With DFT-PBE, we obtain for a 2D sheet of GeBi₂S₂Te₂ (space group R3m, rhombohedral) (2 layers) (remark: doubtful) an ionization potential (IP) of 5.53 eV.
With DFT-PBEsol, we obtain for a 2D sheet of ordered Sn₀.₅Ge₀.₅Sb₂Te₃Se an ionization potential (IP) of 4.86 eV.